Q: What does SevenNet-l3i5 (machine-learned potential) give for a substitutional nitrogen impurity at the sulfur site in Pd₃In₂S₂ [R3̄m] (sublattice concentration 1/8)?
A: The substitutional energy is 2.2 eV.

Q: What does vdW-DF3-opt2 give for the (10-10) surface of MgYZn [P-62m] (12.9 Å film)?
A: The vacuum work function is 3.4 eV.

Q: What does rSCAN give for a neutral lithium-site vacancy in RbLiCdS₂ [C2/m] (30-atom supercell, elemental reference states) (remark: doubtful: it includes the strain energy of another functional's geometry)?
A: The E_form is 3.6 eV.

Task: estimate the Stillinger-Weber (force field) result for HgZn4Se3STe [Pm].
Answer: compression modulus 74 GPa

Task: estimate the HSE06 result for a (010)-oriented surface of RbTlAu₂I₄ [I222] (film thickness 8.5 Å).
Answer: calculated minimum direct energy gap 3.455 eV

Task: estimate the PBEsol result for CdHgS₂ [Fdd2].
Answer: volume per atom 25 A^3/atom

Q: What does HISS give for a substitutional niobium impurity at the titanium site in TiMnGa₄ [P4/mmm] (sublattice concentration 1/4)?
A: The average DOS within approximately ±0.4 eV of the Fermi level is 0.184 states/eV per atom.

Q: What does HSE06 give for MnPd₇ [Fm3̄m] (remark: not the ground state)?
A: The average DOS within approximately ±0.4 eV of the Fermi level is 0.508 states/eV per atom, the spin polarization ratio near the Fermi energy is -64.98 % and the maximum spin magnetic moment on a single atom is 4.473 Bohr magnetons.

Q: What does HSE06 give for a neutral Ga vacancy (site 4 of 7) in Ga7AlAs7Sb [R3m] (48-atom cell)?
A: The calculated energy gap between occupied and unoccupied states is 0.000 eV.

Task: estimate the vdW-DF3-opt2 result for a (100)-oriented surface of SrTiN₂ [P4/nmm] (film thickness 17.3 Å).
Answer: conduction band minimum below the vacuum level 2.6 eV

Task: estimate the HSE12s result for As substituting for Te (site 1 of 2) in Hf5S2Se6Te2 [P3m1] (1 in 6).
Answer: average DOS within approximately ±0.4 eV of the Fermi level 0.086 states/eV per atom

Q: What does r²SCAN give for a (100)-oriented surface of CaPtAl [P4/nmm] (film thickness 8.4 Å)?
A: The average nearest-neighbor distance ⟨d_NN⟩ is 2.668 angstrom, the height difference between the highest and lowest nuclei in the film is 6.307 angstrom and the closest atom–atom distance is 2.436 angstrom.

Task: estimate the PBEsol result for Mg₂Rh₃Si [Cmmm].
Answer: compression modulus 161 GPa

Q: What does r²SCAN give for Hf₂PdNi₃Al₂ [P4̄m2]?
A: The unit-cell parameter a is 4.331 angstrom and the cell parameter along the c axis is 6.164 angstrom.

Q: What does HSE06 give for a substitutional cadmium impurity at the indium site in antiperovskite Co₃InN (sublattice concentration 1/7) (remark: doubtful: the cells may be in different spin or electronic states, so their differences needn't come from the stated change)?
A: The net spin magnetization integrated over the cell is 27.14 Bohr magnetons and the maximum spin magnetic moment on a single atom is 1.512 Bohr magnetons.

Q: What does PET-OMat-S (machine-learned potential) give for Cd4HgSSe4 [Imm2] (remark: without LO-TO splitting)?
A: The highest phonon wavenumber at q = 0 (without LO–TO splitting) is 233 cm^-1.

Q: What does HSE06 give for Rb₂AsSnH [P2₁/m]?
A: The mean separation ⟨d⟩ between arsenic and its 2 closest neighbors is 2.705 angstrom.

Task: estimate the PBEsol result for a substitutional zinc impurity at the indium site in LaCuIn [P31m] (sublattice concentration 1/9).
Answer: substitutional energy 0.6 eV

Task: estimate the LDA result for MnCoPd₂Ni₈ [I4mm].
Answer: calculated band gap E_g 0.0 eV

Task: estimate the PBEsol result for a slab model of the (110) surface of SrCaAuAg (thickness: approx. 8 Å).
Answer: vacuum work function 2.8 eV

Q: What does rMS-RPBEl give for the (100) surface of BaAu [Pnma] (16.5 Å film) (remark: doubtful: it includes the strain energy of another functional's geometry)?
A: The surface energy γ is 0.5 J m-2.

Q: What does HSE06 give for a substitutional arsenic impurity at the germanium site in CuTiGe [Pnma] (25% As substitution)?
A: The average DOS within approximately ±0.4 eV of the Fermi level is 0.460 states/eV per atom.

Task: estimate the r²SCAN result for a substitutional iodine impurity at the tellurium site (site 3 of 5) in TlGe₃SbTe₅ [Cm] (sublattice concentration 1/15).
Answer: unit-cell parameter a 7.434 angstrom, b lattice parameter 4.246 angstrom, cell parameter along the c axis 19.38 angstrom, ⟨d⟩ from the doped site to its 6 NNs 3.231 angstrom and relative change in volume per atom 0.457 %

Q: What does PET-OMat-S (machine-learned potential) give for V₆FeIr [Pm3̄]?
A: The arithmetic mean of the Voigt and Reuss shear moduli is 101.9 GPa, the aggregate Young's modulus Y (VRH) is 264.9 GPa, the elastic tensor component C11 is 400.5 GPa, the elastic tensor component C12 is 130.6 GPa, the elastic tensor component C44 is 84.34 GPa and the Voigt-Reuss-Hill Poisson ratio ν_VRH is 0.300.